r2SCAN-D4//ωB97X-D3(BJ) predicts that dissociative electron ionisation of an isolated SiF₂(OH)₂ molecule giving neutral SiF(OH)₂, F⁺ and 2 outgoing electrons (remark: not checked against measurements) has a thermochemical threshold energy at 0 K of 24.38 eV.

ωB97M-V//ωB97X-D3(BJ) gives the gas-phase dissociative electron attachment e⁻ + GaMe3(PMe3) → GaMe2(PMe3) + CH3⁻ (remark: not checked against measurements) a thermochemical threshold energy at 0 K of 3.22 eV.